Computed values

r²SCAN run on F-decorated Σ9 (221)[1-10] symmetric tilt grain boundary in fcc Ir, areal solute density 1.13 atoms/nm² (remark: this method missed its lab check) finished: segregation energy from its most stable site in bulk Ir (negative if bound) (most stable site) = -1.78 eV
RPBE+D4 run on O diffusion along the coincidence interface of Ir(111) with two sheets of graphene, matched at 13:16 surface cells, rotated by 13.9°, graphene strained by -0.5% and -0.5% (remark: the same calculation in r2SCAN missed its lab check; an idealized interface) finished: segregation energy from its most stable site in bulk Ir (negative if bound) = -4.34 eV